DFT results

At the DFT (PBEsol) level, TaCo3S4 (P-43m) (on the lattice of VCo3S4) (remark: without LO-TO splitting) shows a highest Γ-point phonon frequency of 431 cm-1.
At the r2SCAN meta-GGA level, TiNbCu3Al3 (P4mm) shows a density of states within about 0.2 eV of the Fermi energy of 0.596 states/eV per atom.
At the DSH level, SiSe2 (P21/c) shows a calculated bandgap of 3.97 eV. In experiments on SiSe2 (phase not stated), the band gap is 2.4 eV.
According to HSE06 hybrid DFT, Ca3S2BrCl (Cm) has an electron band mass of 0.59 m_0.
According to rVV10, GaCd2NaSe4 (I-42m) (remark: doubtful: it includes the strain energy of another functional's geometry) has an E_f of -0.71 eV/atom.
According to optB88-vdW, YInGa2N4 (I-4) has a calculated bandgap of 1.19 eV.
At the DFT (PBEsol) level, Zn2Ni3Mo (P4/mmm) shows an elastic stiffness c33 of 236.2 GPa, an elastic stiffness c44 of 133.7 GPa, a free-carrier plasma energy averaged over all directions of 5.223 eV, a Drude plasma frequency for light polarized in the basal plane of 5.384 eV, an unscreened plasma frequency along c of 4.886 eV and a directionally averaged resistivity–mean free path product of 9.761 10⁻¹⁶ Ω m².
At the PET-OMat-S (machine-learned potential) level, D019 Mn3Ge (ε_biax = -1.2% in the (11-20) plane) shows an E_strain of 1.982 meV per atom and a half-trace of the in-plane stress tensor (compression negative) of -2.961 GPa.
At the r2SCAN meta-GGA level, Al3B2As5 (Imm2) (+3% biaxial strain in the (100) plane, other dimensions held) shows an E_strain of 24.69 meV per atom and a half-trace of the in-plane stress tensor (compression negative) of 6.514 GPa.
At the PBEsol+DMFT level, SnNbZr (I4/mmm) shows a largest long-lived d-shell local moment in the paramagnetic state of 0.094 Bohr magnetons, a largest instantaneous d-shell magnetic moment of 1.729 Bohr magnetons and a m*/m_band of 1.064.
At the DFT (PBEsol) level, Mn5Si (Cmmm) shows a longest center-to-vertex distance in the Mn coordination polyhedron of 2.406 Å.
According to HSE06 hybrid DFT, Ga3AlGeSb2Te (Cm) has an average distance between Ga and its 4 nearest neighbours of 2.634 Å and an average distance between Al and its 4 nearest neighbours of 2.630 Å.
According to r2SCAN meta-GGA, TiGeO4 (I-4m2) (ε_biax = -1.2% in the (110) plane) has a calculated direct gap E_g,dir of 3.028 eV.
According to SevenNet-0 (machine-learned potential), TaNbP2O10 (Amm2) has a cell volume per atom of 14.1 Å³/atom.
At the PET-OMAD-S (machine-learned potential) level, AlMgBa (I4/mmm) (+2% uniaxial deformation along [110]) shows an E_strain of 1.468 meV per atom and a tension-positive uniaxial stress of 0.752 GPa.
According to rVV10, CuNiSrSi (R3m) (constrained to the SrNiCuGa lattice) has a density of states within about 0.2 eV of the Fermi energy of 0.546 states/eV per atom and a ⟨v_F⟩ of 4.895 10⁵ m/s.
At the r2SCAN meta-GGA level, SbVO4 (C2) (remark: doubtful: two programs disagree under PBEsol) shows a cell parameter a of 7.932 Å.
According to WC, AgLi2NaI4 (I-42m) has a cell volume per atom of 35.1 Å³/atom.
According to DFT (PBEsol), TiLi2Na2O4 (C2/m) has a B_0 of 80 GPa.
According to PET-OMat-S (machine-learned potential), CaAlGaTe4 (Ama2) has a Hill-averaged shear modulus G_H of 11.61 GPa, a Hill-averaged Young's modulus of 30.02 GPa, a largest normal-mode wavenumber at the simulation cell's Brillouin-zone center of 319.5 cm-1, an energy relative to the composition-weighted average of CaAl2Te4 and CaGa2Te4 in their Cccm forms of 0.518 meV per atom, a polycrystalline Poisson's ratio ν (Hill average) of 0.293 and a polycrystalline P-wave velocity of 2.891 km/s.
At the SevenNet-l3i5 (machine-learned potential) level, NbTaV2N4 (P3m1) shows a cell volume per atom of 11.9 Å³/atom.
At the r2SCAN+SOC level, Ta2V4CN2 (C2) (on the lattice of Ta2Nb4CN2) shows a density of states within about 0.2 eV of the Fermi energy of 0.556 states/eV per atom.
According to r2SCAN meta-GGA, InAgGeSe4 (I-4) has a directionally averaged long-wavelength refractive index of 2.765.
According to DFT (PBEsol), CoSiO3 (Pmma) (remark: doubtful: it includes the strain energy of another functional's geometry) has an E_f of -1.82 eV/atom.
According to vdW-DF, Mg2SrN2 (P-3m1) (biaxially strained by +2% in the (0001) plane, cell otherwise fixed) has a calculated direct gap E_g,dir of 1.440 eV.
According to r2SCAN50, Cd3BeS2Te2 (Cm) has a calculated direct gap E_g,dir of 3.927 eV.
According to rev-vdW-DF2, Cu7P (Fm-3m) has a density of states within about 0.2 eV of the Fermi energy of 0.313 states/eV per atom.
According to PET-MAD-S 1.6 (machine-learned potential), orthorhombic MgGeN2 (Pna21) has a cell volume per atom of 11.8 Å³/atom.
According to r2SCAN meta-GGA, Zn2TiSb (P4/mmm) (remark: doubtful) has a ⟨v_F⟩ of 4.761 10⁵ m/s.
According to HSE03, Zn2NiCu (P4/mmm) has a calculated bandgap of 0.00 eV.
At the r2SCAN meta-GGA level, ZrHfO4 (Cmmm) (ε_biax = +1.5% in the (100) plane) shows a cell volume per atom of 12.9 Å³/atom.
According to r2SCAN meta-GGA, In3Al3Sb2As4 (P3m1) (at 1 GPa) has a calculated bandgap of 0.63 eV.